Simulation summary

Task: estimate the RPBE + transition-state theory with r2SCAN vibrations result for Rh2Si (Pnma) (at stoichiometry) (remark: the same calculation in r2SCAN missed its lab check on diffusion in compounds; a lower path may exist).
Answer: activation energy for net-transport (non-tracer) diffusion of whole formula units along the b axis at 300 °C 3.56 eV, lg(D∥b/(cm²/s)) for net, non-tracer transport of complete formula units, T = 100 °C -48.0, lg(D∥b/(cm²/s)) for net, non-tracer transport of complete formula units, T = 300 °C -31.3 and lg(D∥b/(cm²/s)) for net, non-tracer transport of complete formula units, T = 400 °C -26.6

Task: estimate the r2SCAN+rVV10 result for antipolar orthorhombic (Pbca) Hf0.5Zr0.5O2 with Sc on 6.25% of the cation sites and compensating vacancies on 1.56% of the O sites (clamped to the polar phase's (111) plane at -3% biaxial strain, in its own lowest orientation, one quasi-random Hf15Zr15Sc2O63 cell) (remark: not checked against measurements).
Answer: film energy relative to the polar orthorhombic phase (Pca2_1) film -19.9 meV per formula unit